{"compound": "intermetallic CaLa5Sn3", "space_group": "No. 193", "method": "DFT (r2SCAN)", "field gradient Vzz (Ca) [×10²¹ V/m²]": -0.18, "field gradient's asymmetry (Ca)": 0.00, "quadrupole coupling size (Ca) [MHz]": 0.175, "highest NQR line (Ca) [MHz]": 0.037, "field gradient Vzz (Sn) [×10²¹ V/m²]": -4.48, "field gradient's asymmetry (Sn)": 0.12}
{"compound": "Cu2EuCa2O4Cl2", "space_group": "No. 139", "method": "r2SCAN+U", "field gradient Vzz (Cl) [×10²¹ V/m²]": -0.15, "field gradient's asymmetry (Cl)": 0.21, "quadrupole coupling size (Cl) [MHz]": 0.298, "highest NQR line (Cl) [MHz]": 0.150}
{"compound": "Ba2MoO3F4", "space_group": "Cc", "method": "DFT (r2SCAN)", "field gradient Vzz (Mo) [×10²¹ V/m²]": 5.49, "field gradient's asymmetry (Mo)": 0.08, "quadrupole coupling size (Mo) [MHz]": 2.92, "highest NQR line (Mo) [MHz]": 0.874}
{"compound": "YFePdSi2 (yttrium iron palladium silicide)", "space_group": "No. 119", "method": "DFT (r2SCAN)", "field gradient Vzz (Y) [×10²¹ V/m²]": -2.68, "field gradient's asymmetry (Y)": 0.01, "field gradient Vzz (Fe) [×10²¹ V/m²]": 2.32, "field gradient's asymmetry (Fe)": 0.48, "field gradient Vzz (Pd) [×10²¹ V/m²]": 2.71, "field gradient's asymmetry (Pd)": 0.00}
{"compound": "intermetallic BaAu5In2", "space_group": "No. 62", "method": "DFT (r2SCAN)", "field gradient Vzz (Ba) [×10²¹ V/m²]": 3.35, "field gradient's asymmetry (Ba)": 0.79, "quadrupole coupling size (Ba) [MHz]": 19.1, "highest NQR line (Ba) [MHz]": 10.5}
{"compound": "NaMgMoF6 (sodium magnesium molybdenum fluoride)", "space_group": "No. 163", "method": "r2SCAN+U", "field gradient Vzz (Na) [×10²¹ V/m²]": 0.114, "field gradient's asymmetry (Na)": 0.00, "quadrupole coupling size (Na) [MHz]": 0.287, "highest NQR line (Na) [MHz]": 0.143, "field gradient Vzz (Mg) [×10²¹ V/m²]": 0.71, "field gradient's asymmetry (Mg)": 0.00}
{"compound": "Fe2Pd8Sb (iron palladium antimonide)", "space_group": "No. 12", "method": "DFT (r2SCAN)", "field gradient Vzz (Fe) [×10²¹ V/m²]": -1.56, "field gradient's asymmetry (Fe)": 0.26, "field gradient Vzz (Sb) [×10²¹ V/m²]": -9.40, "field gradient's asymmetry (Sb)": 0.19, "quadrupole coupling size (Sb) [MHz]": 123, "highest NQR line (Sb) [MHz]": 36.8}
{"compound": "Ti3NiIr2GaAl2", "space_group": "Amm2", "method": "DFT (r2SCAN)", "field gradient Vzz (Ni) [×10²¹ V/m²]": 1.31, "field gradient's asymmetry (Ni)": 0.61, "quadrupole coupling size (Ni) [MHz]": 5.13, "highest NQR line (Ni) [MHz]": 2.72, "field gradient Vzz (Ga) [×10²¹ V/m²]": 5.38, "field gradient's asymmetry (Ga)": 0.14}